Calculated properties

Within DFT-PBEsol, orthorhombic Si$_{4}$CGe$_{3}$ (space group Amm2, #38) (+3% axial strain along [100] at fixed cross-section) is found to have an avg. NN distance r$_{NN}$ of 2.179 Å, a shortest Ge–neighbor distance in the first coordination shell of 2.315 Å and a distance from germanium to the furthest atom in its first coordination sphere of 2.459 Å.

Within DFT-PBEsol, trigonal barium strontium niobium oxide (Ba$_{3}$SrNb$_{2}$O$_{9}$) (space group P$\bar{3}$m1, #164) (constrained to the Ba$_{3}$SrRu$_{2}$O$_{9}$ lattice) is found to have an avg. NN distance r$_{NN}$ of 2.140 Å and an average nearest-neighbor distance at the 6-coordinate Nb site of 1.968 Å.

Within DFT (r2SCAN), orthorhombic In$_{2}$TeS (space group Ima2, #46) (+2% axial strain along [100] at fixed cross-section) is found to have an avg. NN distance r$_{NN}$ of 2.835 Å, a shortest S–neighbor distance in the first coordination shell of 2.505 Å and a distance from sulfur to the furthest atom in its first coordination sphere of 2.505 Å.

tetragonal HfZn$_{2}$Al intermetallic (space group P4/mmm, #123) (constrained to the HfZn$_{2}$Ga lattice) was studied in DFT-PBEsol, where its avg. NN distance r$_{NN}$ equals 2.783 Å and its average nearest-neighbor distance at the 12-coordinate Al site equals 2.812 Å.

rhombohedral scandium indium aluminum oxide (ScIn$_{2}$AlO$_{6}$) (space group R3, #146) (constrained to the ScGa$_{2}$AlO$_{6}$ lattice) was studied in DFT-PBE, where its avg. NN distance r$_{NN}$ equals 1.909 Å and its average nearest-neighbor distance at the 6-coordinate In site equals 2.127 Å.

Within DFT-PBEsol, trigonal TiSi$_{3}$O$_{8}$ (space group P3, #143) (constrained to the GeSi$_{3}$O$_{8}$ lattice) is found to have an avg. NN distance r$_{NN}$ of 1.635 Å.

Within DFT-PBEsol, monoclinic hafnium tin oxide (HfSnO$_{4}$) (space group Pc, #7) (constrained to the HfTiO$_{4}$ lattice) is found to have an avg. NN distance r$_{NN}$ of 1.990 Å and an average nearest-neighbor distance at the 5-coordinate Sn site of 2.004 Å.

A 2D sheet of PtPdSe$_{2}$S$_{2}$ (+1.6% in-plane biaxial strain) was studied in DFT-PBE, where its avg. NN distance r$_{NN}$ equals 2.317 Å, its thickness d from the bottommost to the topmost atom equals 5.866 Å, its shortest S–neighbor distance in the first coordination shell equals 2.300 Å and its distance from sulfur to the furthest atom in its first coordination sphere equals 2.369 Å.

tetragonal rubidium lithium indium chloride (Rb$_{2}$LiInCl$_{6}$) (space group P4/mmm, #123) (constrained to the Cs$_{2}$LiInCl$_{6}$ lattice) was studied in DFT-PBEsol, where its avg. NN distance r$_{NN}$ equals 2.672 Å and its average nearest-neighbor distance at the 4-coordinate Rb site equals 3.312 Å.

hexagonal WSiC$_{2}$ (space group P6$_{3}$mc, #186) ((0001) plane strained biaxially by +3%, remaining dimensions unchanged) was studied in DFT-PBE, where its avg. NN distance r$_{NN}$ equals 1.983 Å, its shortest W–neighbor distance in the first coordination shell equals 2.068 Å and its distance from tungsten to the furthest atom in its first coordination sphere equals 2.141 Å.

A 2D sheet of titanium disulfide (TiS$_{2}$) (constrained to the SnS$_{2}$ lattice) was studied in DFT-PBEsol, where its avg. NN distance r$_{NN}$ equals 2.468 Å, its thickness d from the bottommost to the topmost atom equals 2.579 Å and its average nearest-neighbor distance at the 6-coordinate Ti site equals 2.468 Å.

Within DFT-PBEsol, cubic cesium sodium yttrium chloride (Cs$_{2}$NaYCl$_{6}$) (space group Fm$\bar{3}$m, #225) (constrained to the Cs$_{2}$NaLaCl$_{6}$ lattice) is found to have an avg. NN distance r$_{NN}$ of 2.893 Å and an average nearest-neighbor distance at the 6-coordinate Y site of 2.626 Å.

Cs2ZrF4Br2 (space group P4/mmm) (+2% uniaxial strain along [001], other dimensions held) was studied in DFT-PBE, where its avg. NN distance r$_{NN}$ equals 2.630 Å, its shortest Zr–neighbor distance in the first coordination shell equals 1.983 Å and its distance from zirconium to the furthest atom in its first coordination sphere equals 1.983 Å.

rhombohedral lutetium aluminum oxide (LuAl$_{3}$O$_{6}$) (space group R3, #146) ((11$\bar{2}$0) plane strained biaxially by +2.25%, remaining dimensions unchanged) was studied in DFT-PBE, where its avg. NN distance r$_{NN}$ equals 1.938 Å, its shortest Lu–neighbor distance in the first coordination shell equals 2.154 Å and its distance from lutetium to the furthest atom in its first coordination sphere equals 2.391 Å.

FeNi (space group Pm-3m) (on the lattice of FePd) was studied in DFT-PBEsol, where its avg. NN distance r$_{NN}$ equals 2.598 Å and its average nearest-neighbor distance at the 8-coordinate Ni site equals 2.598 Å.

NaInO (space group F-43m) (on the lattice of NaLiO) was studied in DFT-PBE, where its avg. NN distance r$_{NN}$ equals 2.255 Å and its average nearest-neighbor distance at the 4-coordinate In site equals 2.255 Å.

Within DFT-PBE, trigonal HfSiC$_{2}$ (space group P3m1, #156) (constrained to the TiSiC$_{2}$ lattice) is found to have an avg. NN distance r$_{NN}$ of 1.926 Å and an average nearest-neighbor distance at the 4-coordinate Hf site of 2.057 Å.

Within DFT-PBEsol, TiNbN2 (space group C2/m) (+1.5% uniaxial strain along [010], other dimensions held) is found to have an avg. NN distance r$_{NN}$ of 2.120 Å, a shortest N–neighbor distance in the first coordination shell of 2.074 Å and a distance from nitrogen to the furthest atom in its first coordination sphere of 2.206 Å.

trigonal Ge$_{2}$Al$_{2}$O$_{5}$ (space group P$\bar{3}$m1, #164) (constrained to the Ge$_{2}$Ga$_{2}$O$_{5}$ lattice) was studied in rVV10, where its avg. NN distance r$_{NN}$ equals 2.133 Å and its average nearest-neighbor distance at the 3-coordinate Al site equals 1.909 Å.

AgCdN (space group P63/mmc) (on the lattice of AgZnN) was studied in DFT-PBEsol, where its avg. NN distance r$_{NN}$ equals 2.227 Å and its average nearest-neighbor distance at the 3-coordinate Cd site equals 1.939 Å.

monoclinic palladium nickel silicide (Pd$_{3}$Ni$_{5}$Si$_{8}$) (space group Cm, #8) (+3% axial strain along [001] at fixed cross-section) was studied in DFT-PBE, where its avg. NN distance r$_{NN}$ equals 2.353 Å, its shortest Si–neighbor distance in the first coordination shell equals 2.261 Å and its distance from silicon to the furthest atom in its first coordination sphere equals 2.819 Å.

CoAg (space group P-6m2) (-3.6% uniaxial strain along [11-20], other dimensions held) was studied in DFT (LDA), where its avg. NN distance r$_{NN}$ equals 2.546 Å, its shortest Co–neighbor distance in the first coordination shell equals 2.546 Å and its distance from cobalt to the furthest atom in its first coordination sphere equals 2.664 Å.

A sheet of Hf2TiSe3Te3 (+1% biaxial strain in its plane) was studied in DFT-PBE, where its avg. NN distance r$_{NN}$ equals 2.703 Å, its thickness d from the bottommost to the topmost atom equals 3.506 Å, its shortest Se–neighbor distance in the first coordination shell equals 2.588 Å and its distance from selenium to the furthest atom in its first coordination sphere equals 2.698 Å.

Within DFT-PBEsol, tetragonal strontium hafnium titanium oxide (Sr$_{2}$HfTiO$_{6}$) (space group P4mm, #99) ((001) plane strained biaxially by +4.5%, remaining dimensions unchanged) is found to have an avg. NN distance r$_{NN}$ of 2.115 Å, a shortest Sr–neighbor distance in the first coordination shell of 2.701 Å and a distance from strontium to the furthest atom in its first coordination sphere of 3.147 Å.

Within DFT-PBEsol, orthorhombic Mn$_{2}$PtNi$_{5}$ intermetallic (space group Pmmm, #47) (constrained to the Mn$_{2}$CoNi$_{5}$ lattice) is found to have an avg. NN distance r$_{NN}$ of 2.423 Å and an average nearest-neighbor distance at the 12-coordinate Pt site of 2.507 Å.

1T-niobium diselenide (space group P$\bar{3}$m1, #164) ((0001) plane strained biaxially by -3%, remaining dimensions unchanged) was studied in PBE+D3(BJ), where its avg. NN distance r$_{NN}$ equals 2.576 Å, its shortest Nb–neighbor distance in the first coordination shell equals 2.576 Å and its distance from niobium to the furthest atom in its first coordination sphere equals 2.576 Å.

trigonal Lu$_{2}$MnGeTe$_{5}$ (space group P3m1, #156) (constrained to the Sc$_{2}$MnGeTe$_{5}$ lattice) was studied in rev-vdW-DF2, where its avg. NN distance r$_{NN}$ equals 2.894 Å and its average nearest-neighbor distance at the 6-coordinate Lu site equals 2.996 Å.

Within DFT-PBEsol, monoclinic SnSiO$_{4}$ (space group P2$_{1}$, #4) ((001) plane strained biaxially by +3%, remaining dimensions unchanged) is found to have an avg. NN distance r$_{NN}$ of 1.678 Å, a shortest Si–neighbor distance in the first coordination shell of 1.616 Å and a distance from silicon to the furthest atom in its first coordination sphere of 1.640 Å.

Within DFT-PBEsol, VW2CN2 (space group Cm) (+3% biaxial strain in the (010) plane, other dimensions held) is found to have an avg. NN distance r$_{NN}$ of 2.169 Å, a shortest C–neighbor distance in the first coordination shell of 2.188 Å and a distance from carbon to the furthest atom in its first coordination sphere of 2.204 Å.

tetragonal cadmium zinc selenide (CdZn$_{4}$Se$_{5}$) (space group I$\bar{4}$m2, #119) ((100) plane strained biaxially by -3%, remaining dimensions unchanged) was studied in DFT-PBEsol, where its avg. NN distance r$_{NN}$ equals 2.412 Å, its shortest Se–neighbor distance in the first coordination shell equals 2.390 Å and its distance from selenium to the furthest atom in its first coordination sphere equals 2.565 Å.

Within r2SCAN+D3(BJ), Td-tantalum iridium telluride ((001) plane strained biaxially by +2%, remaining dimensions unchanged) is found to have an avg. NN distance r$_{NN}$ of 2.694 Å, a shortest Te–neighbor distance in the first coordination shell of 2.642 Å and a distance from tellurium to the furthest atom in its first coordination sphere of 2.977 Å.

Within DFT (LDA), a sheet of TiSe2 (on the lattice of TiS2) is found to have an avg. NN distance r$_{NN}$ of 2.494 Å, a thickness d from the bottommost to the topmost atom of 3.193 Å and an average nearest-neighbor distance at the 3-coordinate Se site of 2.494 Å.